Computed values

1. tetragonal La2Ni3ZnSi4 in P-4m2: BEEF-vdW density of states within about 0.4 eV of the Fermi energy 0.450 states/eV per atom
2. tetragonal Y8Sn5Bi in I-4, neutral hydrogen interstitial, periodic cell with 28 atoms: HSE06 density of states within about 0.4 eV of the Fermi energy 0.502 states/eV per atom
3. gamma-Nb4N3 in I4/mmm, Hf substituting for Nb (5-fold site), 1 in 20: HSE06 density of states within about 0.4 eV of the Fermi energy 0.311 states/eV per atom
4. monoclinic VMoPt4Si6 in Pm, neutral vanadium on the platinum site (site 3 of 4), periodic cell with 24 atoms: PBEsol density of states within about 0.4 eV of the Fermi energy 0.378 states/eV per atom
5. tetragonal Ti2RhPtCu2Al2 in P-4m2, gallium atom occupying a platinum lattice site, site fraction 1/4: r2SCAN+SOC density of states within about 0.4 eV of the Fermi energy 0.462 states/eV per atom
6. cubic Cu3SbSe4 in P-43m, bismuth atom occupying a selenium lattice site, site fraction 1/16: HSE06 density of states within about 0.4 eV of the Fermi energy 0.227 states/eV per atom
7. monoclinic Ca2Nb3O8 in C2/m, bismuth atom occupying a niobium lattice site (site 2 of 2), site fraction 1/6: HSE06 (remark: doubtful: the average over energy may be far from the value at the Fermi level itself, and can even change the other way) density of states within about 0.4 eV of the Fermi energy 0.076 states/eV per atom
8. trigonal Hf2NiCu3Ga2 in P3m1: PBEsol density of states within about 0.4 eV of the Fermi energy 0.442 states/eV per atom
9. cubic NbIrNi4 in F-43m, neutral iridium on the niobium site, periodic cell with 24 atoms: mBEEF density of states within about 0.4 eV of the Fermi energy 0.775 states/eV per atom, spin polarisation in the vicinity of the Fermi level -23.02 %, net spin magnetic moment per cell 9.696 Bohr magnetons, maximum spin magnetic moment on a single atom 0.566 Bohr magnetons
10. monoclinic Hf3Pt2PdZnIn2 in Cm: rev-vdW-DF2 density of states within about 0.4 eV of the Fermi energy 0.385 states/eV per atom
11. monoclinic Cu3AsSSe3 in Cm: HSE06 density of states within about 0.4 eV of the Fermi energy 0.026 states/eV per atom
12. A15 Nb3In, zinc atom occupying a niobium lattice site, site fraction 1/24: r2SCAN+SOC density of states within about 0.4 eV of the Fermi energy 1.010 states/eV per atom